Computed values

PbGeCSi (space group R3m) | PET-OMat-S (machine-learned potential) | min. optical phonon freq. at Γ (imag. as negative) 69.88 cm-1
ZrTiSi2 (space group Pmn21) | PBEsol | min. optical phonon freq. at Γ (imag. as negative) 159.7 cm-1
HfTiCN (space group P4/mmm) | PET-MAD-S 1.6 (machine-learned potential) | min. optical phonon freq. at Γ (imag. as negative) 190.3 cm-1
Pt₄SeS₇ (space group P3m1) | PBE+D3(BJ) (remark: doubtful: it relaxed to a cell whose proportions differ from the given one's by over 8%) | min. optical phonon freq. at Γ (imag. as negative) 116.6 cm-1
NiCoMn₂P₂ (space group Pmn2₁) | MACE-MPA-0 (machine-learned potential) | min. optical phonon freq. at Γ (imag. as negative) 124.9 cm-1
MgHgS2 (space group R3m) | PET-OMat-S (machine-learned potential) | min. optical phonon freq. at Γ (imag. as negative) 45.98 cm-1
SnZnPAs (space group Cc) | PET-OMAD-S (machine-learned potential) | min. optical phonon freq. at Γ (imag. as negative) 65.55 cm-1
AlGaS₃ (space group C2/m) | PET-OMAD-S (machine-learned potential) | min. optical phonon freq. at Γ (imag. as negative) -48.93 cm-1